Calculated properties

r2SCAN gives Li2Sn(OH)6·2H2O in P2_1/c a rigidity modulus of 18.9 GPa, a Young's modulus (Y) of 48.2 GPa, a negative ratio of transverse to axial strain of 0.27, a theoretical density of 2.61 g cm⁻³, a modulus of hydrostatic compression of 33.8 GPa and a universal anisotropy index (5G_V/GR + KV/KR − 6) of 0.42.